Simulation summary

formula & case & functional & remark & result \\
\hline
silanol-terminated SiO2(101) in the α-cristobalite structure, α_OH = 4.9 OH/nm² (single silanols only) & reaction O-H* + VCp2 → O-V(C5H5)* + CpH (first ligand exchange), slab model with a 1.63 nm² lateral cell & r²SCAN+rVV10 & not checked against measurements; a second program differs on some of this step's energies & E(separated products) − E(separated reactants) 0.95 eV; ΔE_rxn from the separated reactants to the adsorbed products, prior to desorption -0.44 eV; energy cost of desorbing the gaseous product from the surface 1.38 eV \\
acac ligand fragmentation (acac* → CH3C(O)CHC(CH2)O* + H*) on Rh(100) & acac: acetylacetonate & optB88-vdW//rev-vdW-DF2 & not checked against measurements & ΔE of reaction with adsorbates at infinite separation -0.36 eV \\
dissociation of adsorbed Al(CH3)3 into adsorbed Al(CH3)2 and CH3 on the Al-terminated NiAl(100) surface & - & r²SCAN+rVV10//rev-vdW-DF2 & this method puts whole depositions too far uphill & ΔE of reaction with adsorbates at infinite separation -0.69 eV \\
NH2/NH-terminated a-Si3N4 (4.3 NH2 nm⁻², 4.3 NH nm⁻²) & etch step (*N)2(*NH)SiF + HF(g) → (*N)(*NH)SiF2 + *NH (HF breaking the Si-N back bond (to *N)), at the silicon atom that originally has one 1.61 Å Si-F bond and 1.70, 1.78 and 1.82 Å Si-N bonds, losing the 1.78 Å bond, 1.16 nm² per cell & r²SCAN+rVV10 & not checked against measurements; one patch of a glass that a learned potential made; one site of one small amorphous model; the surface is metastable, as it has a lower form & product energy relative to the separated reactants at the best site found -2.25 eV \\
CH3CHCH3* → CH3CCH3* + H* on Al/Cu-terminated θ-CuAl2(101) & - & RPBE//rev-vdW-DF2 & not checked against measurements & ΔE of reaction with adsorbates at infinite separation 0.76 eV \\
CCCH2CH2C(O)O + O → CCCH2CHC(O)O + OH reaction with all species adsorbed on Ir(100) & - & RPBE//rev-vdW-DF2 & not checked against measurements & ΔE of reaction with adsorbates at infinite separation 0.33 eV \\
formation of cyclo[C(CH)CHCHCHCH]* and H* from cyclo[C(CH2)CHCHCHCH]* on the HfN(100) facet with Hf/N termination & - & rev-vdW-DF2 & not checked against measurements & ΔE of reaction with adsorbates at infinite separation 0.88 eV \\
the reaction H2O* → OH* + H* on Ru(0001) precovered with 11.8 F per nm² & 1.02 nm² cell & r²SCAN+rVV10//rev-vdW-DF2 & not checked against measurements & ΔE of reaction with adsorbates at infinite separation 1.51 eV \\
reaction CH3C(CH2)CH2* → tmm* + H* on Al/Cu-terminated η2-CuAl(001) (axes b < c < a) & tmm: trimethylenemethane & optB88-vdW//rev-vdW-DF2 & not checked against measurements & ΔE of reaction with adsorbates at infinite separation -0.36 eV \\
hydroxylated α-Al2O3(0001), with 15.3 bridging OH per nm² & reaction O-H* + O-Al(NMe2)2* → (O)2Al(NMe2)* + HNMe2 (later ligand exchange; following O-H* + Al(NMe2)3 → O-Al(NMe2)2* + HNMe2; the grafted Al is bonded to one O and one OH of the surface), simulation box cross-sectional area: 1.37 nm2 & rev-vdW-DF2//r²SCAN+rVV10 & not checked against measurements & E(separated products) − E(initial state) 0.42 eV; E_rxn to the separated products, at the best site found -0.33 eV; reaction energy to the adsorbed products, before desorption -0.33 eV; ΔE for desorption of the volatile product 0.75 eV \\